{"formula": "monoclinic AlGaS3", "sg": "Cm", "xc": "LDA", "mean electron effective mass [electron masses]": 0.52}
{"formula": "hexagonal SnZnSc2O6", "sg": "P-6m2", "xc": "RPBE", "mean electron effective mass [electron masses]": 0.53}
{"formula": "tetragonal ordered SrHf0.5Ti0.5O3", "sg": "P4/mmm", "xc": "PBEsol", "remark": "doubtful", "mean electron effective mass [electron masses]": 0.66}
{"formula": "ferroelectric NbLiO3", "sg": "R3c", "case": "uniaxial [1-100] strain of -3%", "xc": "AM05", "remark": "doubtful", "mean electron effective mass [electron masses]": 1.22}